First-principles data

According to r2SCAN+rVV10, AsInS₃ [Cmc2₁] has a mean Bader basin volume (In) of 15.1 Å³, a mean Bader basin volume (As) of 15.9 Å³ and a mean Bader basin volume (S) of 26.0 Å³.